## TiTe₃ (titanium tritelluride) [P4/mmm], -2% isotropic strain within the (110) plane
HSE06 results
magnetization M: 0.5 Bohr magnetons per atom

## FeTiSb [P6₃mc]
PBEsol results
magnetization M: 0.3 Bohr magnetons per atom